PBEsol gives trigonal Pb2SSe [P3m1] a frequency of the lowest Γ-point optical mode (negative values denote imaginary frequencies) of 36.20 cm^-1.
rev-vdW-DF2 gives trigonal ZrSnTe4 [P3m1] (on the lattice of TiSnTe4) an average distance from each atom to its closest neighbor of 2.916 Å and an average nearest-neighbor distance at the 6-coordinate Zr site of 2.902 Å.
r2SCAN gives monoclinic Cu2MnFeO4 [C2/c] a total magnetic moment per atom of 1.12 μ_B/atom.
PBE gives HfSi2C3 [P3m1] (on the lattice of TiSi2C3) a theoretical electronic band gap of 0.98 eV.
PBE predicts that tetragonal ZnGaAlS4 [I-4] has a theoretical direct band gap of 2.988 eV.
PW91 gives monoclinic BiFe2SbO6 [Cm] (-2% biaxial strain in the (100) plane) a total magnetic moment per atom of 0.98 μ_B/atom.
PBEsol predicts that monoclinic Pb2ZnO3 [C2/m] (on the lattice of Sn2ZnO3) has a directionally averaged hole effective mass (harmonic mean) of 0.833 mₑ.
Stillinger-Weber (force field) gives trigonal CdHgZn2Se4 [P3m1] (+2% biaxial strain in the (0001) plane) an average volume per atom of 25.8 A^3/atom.
PBEsol predicts that tetragonal Sr2HfZrO6 [I4/m] (remark: without LO-TO splitting) has a highest optical phonon frequency at Γ of 813 cm^-1.
PET-MAD-S 1.6 (machine-learned potential) gives monoclinic RbLiF2 [C2/c] (+1% uniaxial strain along [100]) a strain-induced change in total energy of 0.281 meV per atom and an axial stress under uniaxial loading (tensile positive) of 0.575 GPa.
SevenNet-0+D3(BJ) (machine-learned potential) predicts that trigonal Ga8Se5S3 [P3m1] (+1% biaxial strain in the (0001) plane) has an average volume per atom of 24.0 A^3/atom.
rigid-ion Morse (force field) predicts that BaTiO3 [Amm2] (+1.5% biaxial strain in the (001) plane, other dimensions held) (remark: doubtful) has a strain-induced change in total energy of 6.905 meV per atom and a mean in-plane stress σ∥ (positive = tensile) of 5.535 GPa.